DFT results

Within DFT (r2SCAN), Pt7Sb in Fm-3m is found to have a magnetic moment of 0.00 μB per atom.
Within DFT (r2SCAN), ZrV2O6Cl2 in P-3m1 is found to have a magnetic moment of 0.00 μB per atom.
La3Ga in P63/mmc was studied in DFT (r2SCAN), where its magnetic moment equals 0.00 μB per atom.
Within DFT (r2SCAN), orthorhombic Cu2Al2Si3P7 in Imm2 is found to have a magnetic moment of 0.00 μB per atom.
Within rev-vdW-DF2, tetragonal CsBrF in I4/mmm is found to have a magnetic moment of 0.00 μB per atom.
Within r²SCAN+rVV10, Sc3AuHg2N2 in P-3m1 is found to have a magnetic moment of 0.00 μB per atom.
orthorhombic EuCl5 in Cmmm was studied in r²SCAN+rVV10, where its magnetic moment equals 1.00 μB per atom.
Within DFT (r2SCAN), tetragonal LiNbSi2 in I4/mmm is found to have a magnetic moment of 0.00 μB per atom.
monoclinic Li3Be2I7 in C2 was studied in r²SCAN+rVV10, where its magnetic moment equals 0.00 μB per atom.
tetragonal NaLaTe2 in P-421m was studied in DFT (r2SCAN), where its magnetic moment equals 0.00 μB per atom.
anti-Ruddlesden–Popper Ca4As2O in I4/mmm was studied in r²SCAN+rVV10, where its magnetic moment equals 0.00 μB per atom.
SnGeTe2 in P4/mmm was studied in vdW-DF3-opt2, where its magnetic moment equals 0.00 μB per atom.
tetragonal TlCuMnS2 in I-4m2 was studied in DFT (r2SCAN), where its magnetic moment equals 0.00 μB per atom.
KNa2In2As3 in P-4m2 was studied in DFT (r2SCAN), where its magnetic moment equals 0.00 μB per atom.
Within r²SCAN+rVV10, monoclinic Ca4Ni3C5 in C2/m is found to have a magnetic moment of 0.00 μB per atom.
Within r²SCAN+rVV10, orthorhombic PtBr2F in Immm is found to have a magnetic moment of 0.00 μB per atom.
Within hybrid DFT (HSE06), CuBe2BS4 in I-42m is found to have a magnetic moment of 0.00 μB per atom.
Within DFT (r2SCAN), cubic LiMnSb in F-43m is found to have a magnetic moment of 0.00 μB per atom.
rhombohedral Sr2Sn3Bi3 in R-3m was studied in DFT (r2SCAN), where its magnetic moment equals 0.00 μB per atom.
Within DFT (r2SCAN), Pb2HfTiO6 in P4mm is found to have a magnetic moment of 0.00 μB per atom.
Within r²SCAN+rVV10, trigonal KLi3P in P-3m1 is found to have a magnetic moment of 0.00 μB per atom.
MnBr3 in R3 was studied in r²SCAN+U+rVV10, where its magnetic moment equals 1.00 μB per atom.
Within DFT (r2SCAN), cubic Ti2NbCu in Fm-3m is found to have a magnetic moment of 0.00 μB per atom.
Within DFT (r2SCAN), trigonal Pd3CuAl6 in P-3m1 is found to have a magnetic moment of 0.00 μB per atom.
Within r²SCAN+rVV10, CsIF2 in C2/m is found to have a magnetic moment of 0.00 μB per atom.
tetragonal Ni4PdGaAs in P4/mmm was studied in DFT (r2SCAN), where its magnetic moment equals 0.00 μB per atom.
Within DFT (PBEsol), rhombohedral Li3Pd2 in R-3m is found to have a magnetic moment of 0.00 μB per atom.
Within DFT (r2SCAN), K7Li8Sb3 in P-3m1 is found to have a magnetic moment of 0.00 μB per atom.
Within DFT (r2SCAN), cubic Pd3InH in Pm-3m is found to have a magnetic moment of 0.00 μB per atom.
Within DFT (r2SCAN), orthorhombic ZrRhP in Pnma is found to have a magnetic moment of 0.00 μB per atom.
Within r²SCAN+rVV10, orthorhombic SrPdTl2 in Cmcm is found to have a magnetic moment of 0.00 μB per atom.
rhombohedral InTaO3 in R-3 was studied in hybrid DFT (HSE06), where its magnetic moment equals 0.00 μB per atom.